At the RPBE//r²SCAN+rVV10 level, the etch step (*O)3SiF + H2O(g) + H2O(g) → (*O)2SiF(OH) + *OH + H2O(g) (H2O breaking the Si-O back bond, with a second H2O as the proton's relay) on α-cristobalite SiO₂ cut along the (101) plane and hydroxylated to 4.9 Q³ Si–OH groups per nm² (1.63 nm² cell) (remark: not checked against measurements) shows a co-adsorption energy of both molecules before reaction (negative if bound) of -0.43 eV, a reaction energy (from the separated reactants to the separated products) of 1.07 eV, a reaction energy (from the separated reactants to the separated products, at the best site found) of 0.29 eV and a reaction energy (from the separated reactants to the adsorbed products, before desorption) of 0.95 eV.